{"formula": "monoclinic Cr2ScRb3S6", "sg": "C2/m, #12", "xc": "r²SCAN", "conduction-band effective mass at 16° from the a axis [m_0]": 1.6, "me* along b [m_0]": 2.5, "me* (16° from c*) [m_0]": 4.3}
{"formula": "La6BiSb2As3", "sg": "C2/m", "xc": "r2SCAN+rVV10", "EFG tensor eigenvalue Vzz for Bi [×10²¹ V/m²]": -1.36, "electric field gradient asymmetry η at the bismuth nucleus": 0.36, "magnitude of e²qQ/h at the Bi site [MHz]": 13.9, "highest ν_NQR(Bi) [MHz]": 2.28, "EFG tensor eigenvalue Vzz for Sb [×10²¹ V/m²]": 0.11, "electric field gradient asymmetry η at the antimony nucleus": 0.72}
{"formula": "Ba3RhC4", "sg": "C2/m", "xc": "r²SCAN", "elastic stiffness constant C46 [GPa]": 9.1}
{"formula": "orthorhombic Al10Ru2Ca", "sg": "Cmcm, #63", "xc": "r²SCAN", "absorption cross section per particle volume (C_abs/V) for a small sphere immersed in water, 400 to 700 nm [μm²/μm³]": 9.6, "absorption cross section per particle volume (C_abs/V) for a small sphere immersed in water, 700 to 1350 nm [μm²/μm³]": 4.1}
{"formula": "α-chromium(IV) fluoride", "xc": "GW (G₀W₀@r2SCAN)", "calculated band gap [eV]": 3.86}
{"formula": "monoclinic Na3CrF6 (trisodium hexafluorochromate)", "sg": "P21/c, #14", "xc": "r2SCAN+U", "average Bader volume of Na [Å³]": 8.1, "average Bader volume of Cr [Å³]": 7.4, "average Bader volume of F [Å³]": 14.9}
{"formula": "rhombohedral ScKSeS", "sg": "R3m, #160", "xc": "r²SCAN", "mn* parallel to the (001) plane [m_0]": 0.65, "c-axis electron effective mass [m_0]": 1.2}
{"formula": "orthorhombic TiFeNaO4", "sg": "Pmc21, #26", "xc": "r2SCAN+U", "mean Bader charge on sodium atoms [e]": 0.88, "mean Bader charge on iron atoms [e]": 1.92, "mean Bader charge on titanium atoms [e]": 2.37, "mean Bader charge on oxygen atoms [e]": -1.29}
{"formula": "monoclinic V6NS2", "sg": "C2/m, #12", "xc": "r²SCAN", "NN V–N separation [Å]": 1.99, "NN V–S separation [Å]": 2.35}
{"formula": "trigonal CuAgF6", "sg": "P312, #149", "xc": "r²SCAN", "elastic stiffness constant C11 [GPa]": 104, "elastic stiffness constant C12 [GPa]": 46.5, "elastic stiffness constant C13 [GPa]": 63.0, "elastic stiffness constant C33 [GPa]": 134, "elastic stiffness constant C44 [GPa]": 60.7, "elastic stiffness constant C15 [GPa]": 11.8}
{"formula": "Pd12ZnBi3", "sg": "P4/mmm", "xc": "r²SCAN", "remark": "metallic, and in good metals electrons carry most of the heat", "Pugh's ductility index (B/G)": 3.31, "longitudinal speed of sound [km s⁻¹]": 4.09, "sound velocity vT (shear mode) [km s⁻¹]": 1.90, "average speed of sound [km s⁻¹]": 2.14, "TD [K]": 250, "κph,min [W/m·K]": 0.68}
{"formula": "monoclinic AlZnBaF7", "sg": "P21/c, #14", "xc": "r²SCAN", "Pugh's ductility index (B/G)": 2.39, "longitudinal speed of sound [km s⁻¹]": 4.82, "sound velocity vT (shear mode) [km s⁻¹]": 2.50, "average speed of sound [km s⁻¹]": 2.79, "TD [K]": 357, "κph,min [W/m·K]": 1.0}
{"formula": "tetragonal Al5GaTi4", "sg": "P4/m, #83", "xc": "r²SCAN", "ρλ figure of merit along the worst transport axis [×10⁻¹⁶ Ω m²]": 17.9}
{"formula": "monoclinic GaCd2CuS4", "sg": "Cm, #8", "xc": "r²SCAN", "hole mass along the b-axis [m_0]": 0.36, "hole mass parallel to the c-axis [m_0]": 2.9, "effective mass of holes normal to the (100) plane [m_0]": 28}
{"formula": "rhombohedral AcBrClF", "sg": "R3m, #160", "xc": "r2SCAN + spin-orbit coupling", "ΔSO [eV]": 0.54, "magnitude of the valence-band spin splitting [meV]": 5, "VB spin-splitting coefficient α [eV Å]": 0.10, "SOC-induced conduction-band spin splitting [meV]": 0.00}
{"formula": "LaMg2Ni", "sg": "Cmcm", "xc": "r²SCAN", "bulk modulus K [GPa]": 53}
{"formula": "monoclinic DyTb2Cs3Te6", "sg": "C2/m, #12", "xc": "r2SCAN+rVV10", "electron effective mass mn* (density of states) [m_0]": 1.2, "Nc at 300 K [cm^-3]": 3.2e+19, "spacing of the two lowest CBs [eV]": 0.29, "valence-band hole effective mass [m_0]": 0.52, "hole DOS effective mass [m_0]": 1.1, "VB effective density of states at 300 K [cm^-3]": 2.8e+19}
{"formula": "rhombohedral Sn3PoS8", "sg": "R-3m, #166", "xc": "r2SCAN+rVV10 shifted to the HSE06 gap", "long-wavelength index of refraction": 2.84, "clamped-ion dielectric permittivity ε(∞)": 8.08, "index of refraction at 589 nm": 3.18, "long-wavelength refractive-index anisotropy": 0.276, "589 nm birefringence": 0.430, "direct optical absorption onset E_onset at 1 μm⁻¹ [eV]": 2.46}
{"formula": "monoclinic MnSr2Cl6", "sg": "P21/c, #14", "xc": "r2SCAN+U+rVV10", "E_above_hull [meV per atom]": 3, "density [g/cm^3]": 3.26}
{"formula": "monoclinic Au2Ag2PtPd2", "sg": "C2/m, #12", "xc": "r²SCAN", "elastic stiffness constant C46 [GPa]": 0.3}
{"formula": "Cs3NaZn2F8", "sg": "P-3m1", "xc": "r2SCAN shifted to the HSE06 gap", "direct optical absorption onset E_onset at 1 μm⁻¹ [eV]": 7.38, "calculated absorption edge offset above Eg [eV]": 0.02, "direct optical absorption onset E_onset at 10 μm⁻¹ [eV]": 8.57, "direct absorption coefficient at 589 nm [per μm]": 0.00, "theoretical maximum power conversion efficiency of a 0.5 μm thick solar cell from direct absorption [%]": 0.0}
{"formula": "Th6Mn23-type Fe23Zr6", "sg": "Fm-3m, #225", "xc": "r²SCAN", "zirconium 4d occupation number per atom": 3.1, "DOS-weighted average of E − EF over occupied Zr 4d states [eV]": -2.13, "iron 3d occupation number per atom": 6.8, "DOS-weighted average of E − EF over occupied Fe 3d states [eV]": -2.55}
{"formula": "monoclinic NbRhCa2O6", "sg": "P21/c, #14", "xc": "HSE", "calculated band gap [eV]": 2.69}
{"formula": "orthorhombic TaCuRb2S4", "sg": "Fddd, #70", "xc": "r2SCAN+rVV10 shifted to the HSE06 gap", "long-wavelength index of refraction": 2.12, "clamped-ion dielectric permittivity ε(∞)": 4.47, "index of refraction at 589 nm": 2.22, "long-wavelength refractive-index anisotropy": 0.189, "589 nm birefringence": 0.229, "reciprocal dispersive power": 14}